Calculated properties

- c-Si, O at an interstitial site complexed with a substitutional Pt impurity (O_i–Pt_Si), spin magnetic moments of 1 and 0 μB in charge states +1 and 0, respectively: DD-r2SCAN (remark: from an extrapolated curve; such barriers missed their lab check, and real ones can be far lower) classical capture barrier from the configuration-coordinate curves (electron capture at charge +1) 1.35 eV, classical capture barrier from the configuration-coordinate curves (hole capture at charge 0) 0.00 eV